With r²SCAN molecular dynamics, we obtain for one impact of a neutral 6.8 eV Xe atom on bare (111) face of Pt (angle to normal: 45°, impact parameters: 1.40 Å and 1.12 Å (two top-layer Pt atoms), slab temperature: 0 K, depth origin: topmost host atom, positive downward) (remark: one trajectory, not a mean) a lattice kinetic energy of the slab at time 1.3 fs of 0.00 eV, a lattice kinetic energy of the slab at time 24 fs of 0.00 eV, a lattice kinetic energy of the slab at time 44.4 fs of 0.00 eV, a lattice kinetic energy of the slab at time 64.8 fs of 0.00 eV, a lattice kinetic energy of the slab at time 85.7 fs of 0.01 eV and a lattice kinetic energy of the slab at time 107.9 fs of 0.12 eV. Calculations on one impact of a neutral 8 eV He atom on bare (100) face of W (normal incidence, impact parameters 1.65 and 1.80 Å to two top-layer W atoms, slab at 0 K, depth measured from the topmost host atom, positive inward) with r²SCAN molecular dynamics (remark: one trajectory, not a mean) yield a lattice kinetic energy of the slab at time 0.7 fs of 0.00 eV, a lattice kinetic energy of the slab at time 4 fs of 0.00 eV, a lattice kinetic energy of the slab at time 7.4 fs of 0.00 eV, a lattice kinetic energy of the slab at time 11 fs of 0.00 eV, a lattice kinetic energy of the slab at time 15 fs of 0.01 eV and a lattice kinetic energy of the slab at time 21.4 fs of 0.15 eV. With r²SCAN molecular dynamics, we obtain for one impact of a neutral 15 eV Ar atom on bare Si(100) p(2x2) slab with tilted dimers (incident along the normal, aimed at a point 0.1 Å from the middle of the widest gap between the top atoms, on a line that passes 2.00 Å from Si 1.4 Å below the top and 0.10 Å from Si 2.7 Å below the top, slab at 0 K, depths below the host's highest atom, negative above it) (remark: one trajectory, not a mean) a lattice kinetic energy of the slab at time 87.7 fs of 6.57 eV, a lattice kinetic energy of the slab at time 212.7 fs of 4.91 eV, a lattice kinetic energy of the slab at time 338.7 fs of 3.19 eV, a lattice kinetic energy of the slab at time 464.7 fs of 2.67 eV, a lattice kinetic energy of the slab at time 587.7 fs of 3.10 eV and a lattice kinetic energy of the slab at time 629.7 fs of 4.16 eV. Calculations on one impact of a neutral 14 eV Ar atom on graphite (0001) substrate (angle to normal: 45°, impact parameters: 1.26 Å and 0.43 Å (two top-layer C atoms), slab temperature: 0 K, depth origin: topmost host atom, positive downward) with r²SCAN molecular dynamics (remark: one trajectory, not a mean) yield a lattice kinetic energy of the slab at time 148.1 fs of 3.56 eV. With r²SCAN molecular dynamics, we obtain for one impact of a neutral 25 eV H atom on bare monoclinic HfO2(-111) (incident along the normal, aimed at a point 0.1 Å from the highest Hf atom, on a line that passes 1.69 Å from O at the top and 0.10 Å from Hf 0.9 Å below the top, slab at 0 K, depths below the host's highest atom, negative above it) (remark: one trajectory, not a mean) a lattice kinetic energy of the slab at time 5.7 fs of 0.47 eV, a lattice kinetic energy of the slab at time 6.6 fs of 0.56 eV, a lattice kinetic energy of the slab at time 7.6 fs of 0.56 eV, a lattice kinetic energy of the slab at time 8.5 fs of 0.56 eV, a lattice kinetic energy of the slab at time 9.4 fs of 0.55 eV and a lattice kinetic energy of the slab at time 49.6 fs of 0.20 eV. With r²SCAN molecular dynamics, we obtain for one impact of a neutral 50 eV Ar atom on bare Cu(111) (incident along the normal, aimed at a point 0.1 Å from the middle of the widest gap between the top atoms, on a line that passes 1.36 Å from Cu at the top and 1.47 Å from Cu at the top, slab at 0 K, depths below the host's highest atom, negative above it) (remark: one trajectory, not a mean) a lattice kinetic energy of the slab at time 0.8 fs of 0.00 eV, a lattice kinetic energy of the slab at time 5 fs of 0.00 eV, a lattice kinetic energy of the slab at time 9.2 fs of 0.00 eV, a lattice kinetic energy of the slab at time 13.4 fs of 0.01 eV, a lattice kinetic energy of the slab at time 17.8 fs of 0.14 eV and a lattice kinetic energy of the slab at time 21.6 fs of 1.65 eV. With r²SCAN molecular dynamics, we obtain for one impact of a neutral 25 eV Ar atom on amorphous SiO2 with 4.1 Si-CH3 per nm² (incident along the normal, aimed at a point 0.1 Å from the highest Si atom, on a line that passes 1.28 Å from H 1.7 Å above the top and 1.40 Å from C 0.8 Å above the top, slab at 0 K, depths below the host's highest atom, negative above it) (remark: the total energy wasn't well conserved; one trajectory, not a mean; a learned potential made the glass) a lattice kinetic energy of the slab at time 37.2 fs of 7.96 eV, a lattice kinetic energy of the slab at time 54.2 fs of 10.88 eV, a lattice kinetic energy of the slab at time 70.6 fs of 10.37 eV, a lattice kinetic energy of the slab at time 85.6 fs of 9.91 eV, a lattice kinetic energy of the slab at time 116 fs of 8.99 eV and a lattice kinetic energy of the slab at time 130.8 fs of 10.74 eV. With r²SCAN molecular dynamics, we obtain for one impact of a neutral 15 eV Ar atom on structurally rearranged amorphous Si3N4 surface bearing NH2 and NH groups (incident along the normal, aimed at a point 0.1 Å from the middle of the widest gap between the top atoms, on a line that passes 1.87 Å from H 2.1 Å below the top and 0.54 Å from N 3.1 Å below the top, slab at 0 K, depths below the host's highest atom, negative above it) (remark: the total energy wasn't well conserved; one trajectory, not a mean; a learned potential made the glass) a lattice kinetic energy of the slab at time 63.9 fs of 3.57 eV, a lattice kinetic energy of the slab at time 91.5 fs of 4.33 eV, a lattice kinetic energy of the slab at time 172.5 fs of 3.96 eV, a lattice kinetic energy of the slab at time 222 fs of 3.52 eV, a lattice kinetic energy of the slab at time 272.6 fs of 3.16 eV and a lattice kinetic energy of the slab at time 337.5 fs of 2.71 eV. Calculations on one impact of a neutral 15 eV Ar atom on MoS2 monolayer (normal incidence, aimed 0.1 Å from the center of the widest gap in the top layer, impact parameters 1.73 and 1.87 Å to two top-layer S atoms, slab temperature 0 K, depth measured from the topmost host atom (negative above it)) with r²SCAN molecular dynamics (remark: one trajectory, not a mean) yield a lattice kinetic energy of the slab at time 1.3 fs of 0.00 eV, a lattice kinetic energy of the slab at time 8.9 fs of 0.00 eV, a lattice kinetic energy of the slab at time 16.7 fs of 0.02 eV, a lattice kinetic energy of the slab at time 25 fs of 0.29 eV, a lattice kinetic energy of the slab at time 33.2 fs of 1.57 eV and a lattice kinetic energy of the slab at time 39 fs of 2.69 eV.